Relaxed structures from a DFT study of the etch step (*O)2SiF(OH) + HF(g) + H2O(g) → (*O)SiF2(OH) + *OH + H2O(g) (HF breaking the Si-O back bond, with H2O as the proton's relay) on amorphous SiO2 with 4.1 OH per nm²

They can include metastable forms and reference structures, such as a clean host or a free molecule. Learned potentials proposed many of the starting structures, and made any amorphous part.

A slab (F2H14O60Si29), relaxed in r2SCAN+rVV10 with the first 34 atoms held:
105
Lattice="12.0481 0 0 -0.1842 12.0409 0 0 0 25" pbc="T T F"
H 6.495 8.504 6
H 1.397 2.37 6.221
H 5.891 4.253 6.189
H 11.44 11.547 6.235
O 0.269 11.591 6.618
O 0.771 2.226 6.933
O 8.161 3.645 7.092
H 10.633 4.226 7.212
Si 6.606 3.958 7.436
Si 6.571 8.685 7.449
Si 0.771 0.764 7.654
O 7.192 10.182 7.744
H 2.94 4.14 7.884
Si 9.444 3.98 8.027
O 5.941 2.668 8.148
O 7.549 7.546 8.092
O 5.076 8.57 8.086
O 2.237 0.405 8.21
O 6.488 5.182 8.481
O 9.145 0.083 8.704
O 11.695 0.874 8.784
O 9.067 5.368 8.81
O 3.884 10.753 8.875
O 9.703 2.679 8.951
Si 7.654 6.183 8.968
Si 7.948 10.878 9.001
Si 3.326 0.06 9.347
Si 10.2 1.178 9.301
Si 4.285 9.267 9.312
O 8.806 9.659 9.647
O 2.968 8.441 9.835
O 6.863 11.426 10.101
O 5.329 9.28 10.562
O 2.308 11.819 10.685
Si 3.014 4.295 9.332
O 2.998 5.891 9.471
O 4.472 1.166 9.662
Si 5.367 2.517 9.672
O 4.389 3.753 9.986
O 1.813 3.582 10.158
O 7.32 6.413 10.537
Si 2.842 7.023 10.581
O 6.524 2.626 10.826
O 10.346 1.086 10.901
Si 9.21 9.473 11.209
O 1.403 6.789 11.299
O 11.735 3.265 11.549
O 10.707 9.969 11.474
O 4.131 7.033 11.58
Si 1.302 3.304 11.673
O 9.004 7.96 11.71
Si 7.115 11.486 11.704
O 9.053 3.178 11.76
Si 10.459 2.351 11.916
Si 4.956 8.406 11.912
Si 7.623 2.439 12.01
Si 7.652 7.096 11.954
Si 2.012 0.276 12.145
O 7.957 0.862 12.057
O 8.196 10.365 12.095
O 1.952 1.91 12.224
O 0.338 11.773 12.367
O 6.408 8.007 12.48
O 1.694 4.566 12.648
O 5.872 11.312 12.725
Si 1.176 6.114 12.766
Si 11.443 10.547 12.793
O 3.973 9.261 12.857
O 7.934 6.077 13.177
O 0.257 9.296 13.342
O 2.77 11.621 13.27
O 10.717 1.812 13.404
O 11.716 6.117 13.386
O 7.201 2.773 13.547
O 1.968 7.158 13.737
O 10.352 11.179 13.831
Si 3.372 10.279 13.966
Si 1.177 8.448 14.379
Si 5.963 11.286 14.375
Si 10.385 0.643 14.475
H 8.057 10.507 14.598
Si 8.204 6.562 14.709
O 9.706 7.142 14.806
O 6.283 0.744 14.933
O 8.829 0.915 14.868
Si 7.48 1.82 14.856
Si 11.211 6.573 14.887
O 2.291 9.494 14.889
O 7.156 10.288 14.868
O 4.584 10.695 14.937
H 7.096 8.505 15.148
O 7.121 7.548 15.33
O 0.142 7.768 15.428
F 8.116 5.244 15.596
O 11.386 0.661 15.717
O 11.14 5.332 15.911
H 11.81 4.647 16.041
H 7.232 3.667 16.054
H 11.642 1.49 16.163
O 7.488 2.747 16.185
F 11.904 2.957 16.911
H 8.975 3.125 17.226
H 9.727 4.469 17.169
H 10.967 3.16 17.274
O 9.718 3.615 17.628
